Compound & Symmetry & Case & Functional & Remark & Result \\
\hline
InGaZnO$_4$ & P2/m, No. 10 & complex of lithium at the zinc position and magnesium at the zinc position, Ga and Zn ordered in rows, charge -1, atom: Mg with 5 O at 1.96 to 2.15 Å, part of the defect & PBEsol ΔSCF on r2SCAN geometries & such values missed their lab check, which had only other elements; the frozen core may make Mg's shifts 10 to 20% too large & Mg 2p XPS chemical shift vs. Mg on the Zn site (q = 0) -0.44 eV \\
alpha-quartz SiO$_2$ & P3$_2$21, No. 154 & complex of fluorine at the oxygen position and zirconium at the silicon position, charge +1, C1 symmetry, local vibrational mode: the only one, mainly a stretch of Si-F, in a phonon gap & HSE06 at r2SCAN's lattice & its lab check passed, but had no case like this & harmonic frequency 946 cm-1 \\